Computed values

Task: estimate the PBE+SOC result for PbSi2GeSn2 in P3m1 (remark: doubtful: it includes the strain energy of another functional's geometry).
Answer: Si3GeSn2–Pb3GeSn2 mixing energy (P3m1 endmembers as reference) 64.46 meV per atom